reaction of adsorbed Rh(cod) with adsorbed O to give adsorbed Rh(cyclo[CCH₂CH₂CHCHCH₂CH₂CH]) and adsorbed OH on Rh(100), cod: 1,5-cyclooctadiene by harmonic transition-state theory on rev-vdW-DF2 (remark: this method missed its lab check on barriers) → log10(kf/s⁻¹) at 200 °C, per site at unit coverages 5.9, log10(kf/s⁻¹) at 300 °C, per site at unit coverages 7.0, log10(kf/s⁻¹) at 400 °C, per site at unit coverages 7.7, base-10 logarithm of the per-site reverse rate constant in s⁻¹ at 300 °C and unit coverages 5.5
decomposition of adsorbed C₂H₅ to adsorbed CH₃ and adsorbed CH₂ on Al/Ru-terminated RuAl(110) by harmonic transition-state theory on r2SCAN+rVV10//rev-vdW-DF2 (remark: the same calculation in rev-vdW-DF2 missed its lab check on barriers; the slab's lower magnetic state isn't used) → log10 of the forward rate coefficient in s⁻¹ at 200 °C 1.0, log10 of the forward rate coefficient in s⁻¹ at 300 °C 3.2, log10 of the forward rate coefficient in s⁻¹ at 400 °C 4.8, base-10 logarithm of the per-site reverse rate constant in s⁻¹ at 300 °C and unit coverages 2.2
the reaction Zr(CH3)* → Zr* + CH3* on Al-terminated D023-ZrAl3(110) by harmonic transition-state theory on optB88-vdW//rev-vdW-DF2 (remark: the same calculation in rev-vdW-DF2 missed its lab check on barriers; the saddle has no imaginary mode on a rigid slab) → log10 of the forward rate coefficient in s⁻¹ at 200 °C 1.2, log10 of the forward rate coefficient in s⁻¹ at 300 °C 2.9, log10 of the forward rate coefficient in s⁻¹ at 400 °C 4.0, base-10 logarithm of the per-site reverse rate constant in s⁻¹ at 300 °C and unit coverages 7.4
dissociation of adsorbed HCOOH into adsorbed HCOO and H on Mo(321) with 1.2 preadsorbed ethylbenzene molecules per nm², 1.67 nm² cell, PhEt: ethylbenzene by harmonic transition-state theory on optB88-vdW//rev-vdW-DF2 (remark: the same calculation in rev-vdW-DF2 missed its lab check on clean surfaces' barriers) → log10 of the forward rate coefficient in s⁻¹ at 200 °C 9.3, log10 of the forward rate coefficient in s⁻¹ at 300 °C 9.9, log10 of the forward rate coefficient in s⁻¹ at 400 °C 10.4, base-10 logarithm of the per-site reverse rate constant in s⁻¹ at 300 °C and unit coverages -4.1
dissociation of adsorbed (CH₃)₂NNH₂ into adsorbed CH₃N(CH₂)NH₂ and H on the Ru(0001) surface precovered with 1.9 MeCp ligands per nm², cell cross-section 1.59 nm^2 by harmonic transition-state theory on rev-vdW-DF2 (remark: this method missed its lab check on clean surfaces' barriers; may be too fast, as any rise to the separated fragments isn't counted) → log10 of the forward rate coefficient in s⁻¹ at 200 °C 7.9, log10 of the forward rate coefficient in s⁻¹ at 300 °C 8.7, log10 of the forward rate coefficient in s⁻¹ at 400 °C 9.3
CH₃CH(CH₃)O(a) → CH₃CH(CH₂)O(a) + H(a) on Ti₅Si₃(0001)-Si/Ti by harmonic transition-state theory on RPBE//rev-vdW-DF2 (remark: the program warned about an electronic state; further bonds break past the saddle) → log10 of the forward rate coefficient in s⁻¹ at 200 °C 1.7, log10 of the forward rate coefficient in s⁻¹ at 300 °C 3.5, log10 of the forward rate coefficient in s⁻¹ at 400 °C 4.8, base-10 logarithm of the per-site reverse rate constant in s⁻¹ at 300 °C and unit coverages 0.3
H₂O₂* dissociation to 2 OH* on the Ir(111) surface covered with 7.8 CO per nm², cell cross-section 1.03 nm^2 by harmonic transition-state theory on r2SCAN+rVV10//rev-vdW-DF2 (remark: the same calculation in rev-vdW-DF2 missed its lab check on clean surfaces' barriers; the layer rearranges into a higher form than its reference, and a lower one may exist) → log10 of the forward rate coefficient in s⁻¹ at 200 °C 12.1, log10 of the forward rate coefficient in s⁻¹ at 300 °C 12.2, log10 of the forward rate coefficient in s⁻¹ at 400 °C 12.3, base-10 logarithm of the per-site reverse rate constant in s⁻¹ at 300 °C and unit coverages -8.1
reaction Ni(iPr-amd)2* → Ni(iPr-amd)* + iPr-amd* on Ni/Si-terminated NiSi(010) (axes b < a < c), iPr-amd: N,N'-diisopropylacetamidinate by harmonic transition-state theory on optB88-vdW//rev-vdW-DF2 (remark: the same calculation in rev-vdW-DF2 missed its lab check on barriers; the surface itself rearranges) → log10 of the forward rate coefficient in s⁻¹ at 200 °C 8.8, log10 of the forward rate coefficient in s⁻¹ at 300 °C 9.3, log10 of the forward rate coefficient in s⁻¹ at 400 °C 9.7
reaction Ta((CH3)3CN)(N(CH3)2)2(NH2)* → Ta((CH3)3CN)(N(CH3)2)2* + NH2* on N-terminated ε-TaN(10-11) by harmonic transition-state theory on r2SCAN+rVV10//rev-vdW-DF2 (remark: the same calculation in rev-vdW-DF2 missed its lab check on barriers; the barrier may be far too high, as the path may not begin at the reactant's lowest pose) → log10 of the forward rate coefficient in s⁻¹ at 200 °C 3.9, log10 of the forward rate coefficient in s⁻¹ at 300 °C 5.6, log10 of the forward rate coefficient in s⁻¹ at 400 °C 6.8, base-10 logarithm of the per-site reverse rate constant in s⁻¹ at 300 °C and unit coverages -6.2
surface step Al(CH₃)₂Cl* + CuI* → Al(CH₃)₂ClI* + Cu* on the Al/Cu-terminated (101) surface of θ-CuAl₂ by harmonic transition-state theory on r2SCAN+rVV10//rev-vdW-DF2 (remark: the same calculation in rev-vdW-DF2 missed its lab check on barriers; only an estimate, as no saddle converged; further bonds break past the saddle) → log10(kf/s⁻¹) at 200 °C, per site at unit coverages 3.6, log10(kf/s⁻¹) at 300 °C, per site at unit coverages 5.0, log10(kf/s⁻¹) at 400 °C, per site at unit coverages 6.0, base-10 logarithm of the per-site reverse rate constant in s⁻¹ at 300 °C and unit coverages 10.1
reaction Mo((CH3)3CN)2(N(CH3)2)2* → Mo(CH3C(CH2)(CH3)N)((CH3)3CN)(N(CH3)2)2* + H* on Si-terminated tetragonal MoSi2(112) precovered with 3.6 I per nm², cell cross-section 1.65 nm^2 by harmonic transition-state theory on optB88-vdW//rev-vdW-DF2 (remark: the same calculation in rev-vdW-DF2 missed its lab check on clean surfaces' barriers; the barrier may be too high, as the path starts above the reactants' lowest state; may be too fast, as any rise to the separated fragments isn't counted) → log10 of the forward rate coefficient in s⁻¹ at 200 °C -7.6, log10 of the forward rate coefficient in s⁻¹ at 300 °C -4.0, log10 of the forward rate coefficient in s⁻¹ at 400 °C -1.4
the reaction Zn(acac)* → Zn* + acac* on Pt(111), acac: acetylacetonate by harmonic transition-state theory on RPBE//rev-vdW-DF2 → log10 of the forward rate coefficient in s⁻¹ at 200 °C 1.1, log10 of the forward rate coefficient in s⁻¹ at 300 °C 3.1, log10 of the forward rate coefficient in s⁻¹ at 400 °C 4.5, base-10 logarithm of the per-site reverse rate constant in s⁻¹ at 300 °C and unit coverages 13.1
reaction Ni(acac)2* → Ni(acac)* + acac* on Al-terminated NiAl(100), acac: acetylacetonate by harmonic transition-state theory on r2SCAN+rVV10//rev-vdW-DF2 (remark: the same calculation in rev-vdW-DF2 missed its lab check on barriers) → log10 of the forward rate coefficient in s⁻¹ at 200 °C 8.0, log10 of the forward rate coefficient in s⁻¹ at 300 °C 8.8, log10 of the forward rate coefficient in s⁻¹ at 400 °C 9.4, base-10 logarithm of the per-site reverse rate constant in s⁻¹ at 300 °C and unit coverages 3.6, reactive sticking coefficient at 300 °C (log10) 0.0
reaction Al(iPr-amd)* → Al* + iPr-amd* on Al-terminated Ni2Al3(10-11), iPr-amd: N,N'-diisopropylacetamidinate by harmonic transition-state theory on rev-vdW-DF2 (remark: this method missed its lab check on barriers; DFT didn't follow the whole path) → log10 of the forward rate coefficient in s⁻¹ at 200 °C 4.4, log10 of the forward rate coefficient in s⁻¹ at 300 °C 6.1, log10 of the forward rate coefficient in s⁻¹ at 400 °C 7.2, base-10 logarithm of the per-site reverse rate constant in s⁻¹ at 300 °C and unit coverages -0.1
reaction Ti(N(CH3)2)3(Cp)* → Ti(cyclo[CCHCHCHCH])(N(CH3)2)3* + H* on Si-terminated C54-TiSi2(111) precovered with 17.6 Ti per nm², cell cross-section 1.82 nm^2 by harmonic transition-state theory on rev-vdW-DF2 (remark: this method missed its lab check on clean surfaces' barriers; the program warned about an electronic state; an adsorbed state may be short-lived; may be too fast, as any rise to the separated fragments isn't counted) → log10 of the forward rate coefficient in s⁻¹ at 200 °C 12.2, log10 of the forward rate coefficient in s⁻¹ at 300 °C 12.4, log10 of the forward rate coefficient in s⁻¹ at 400 °C 12.6
the reaction HfCp2(NH)Cl* → Hf(HCl)Cp2N* on Hf/N-terminated HfN(100) by harmonic transition-state theory on rev-vdW-DF2 (remark: this method missed its lab check on barriers; the barrier may be far too high, as the path may not begin at the reactant's lowest pose; the path's real top is probably higher; probably too high; only an estimate, as no saddle converged; a reactant or product has no intact minimum) → log10 of the forward rate coefficient in s⁻¹ at 200 °C -23.8, log10 of the forward rate coefficient in s⁻¹ at 300 °C -16.9, log10 of the forward rate coefficient in s⁻¹ at 400 °C -12.0